First-principles data

* tetragonal CaRhBi2 in #129, (100) facet, t_film = 9.0 Å: r²SCAN specific surface energy 0.51 J/m^2
* orthorhombic LaPtGa2Al in #44, (100) facet, t_film = 12.8 Å: BEEF-vdW (remark: doubtful: it includes the strain energy of another functional's geometry) specific surface energy 1.18 J/m^2
* tetragonal Ti2Pt9Pd in #123, Cu substituting for Pt (site 3 of 4), site fraction 1/18: GGA-PBEsol electronic density of states near the Fermi level (within about 0.4 eV) 0.708 states/eV per atom
* rhombohedral MnIn2SnO6 in #148, neutral In-site vacancy, supercell of 30 atoms: r²SCAN (remark: not the ground state) average outward movement of the atoms coordinating the defect site 0.184 angstrom, maximum change in position of a host atom 0.382 angstrom
* tetragonal Hf3RuCu2 in #123: r²SCAN electronic density of states near the Fermi level (within about 0.4 eV) 0.771 states/eV per atom
* orthorhombic Ga6P2As3Sb in #25, neutral Ga-site vacancy (site 3 of 4), 24-atom cell, μ_i = μ_i(pure element): TM (remark: doubtful: it includes the strain energy of another functional's geometry) E_form 3.30 eV
* trigonal Ba2Zn6Sn3 in #157, La substituting for Ba, site fraction 1/6: HSE electronic density of states near the Fermi level (within about 0.4 eV) 0.210 states/eV per atom
* tetragonal CaRuRhAs2 in #119: PET-OMAD-S (machine-learned potential) (remark: doubtful: it relaxed to a cell whose proportions differ from the given one's by over 8%) bulk modulus 99 GPa